Q: What does r²SCAN+rVV10 give for struvite-type TlMgPO4·6H2O?
A: The crystallographic density Dx is 3.12 g/cm^3, the ΔE vs. competing phases is -4 meV/atom and the cohesive energy is 4.04 eV per atom.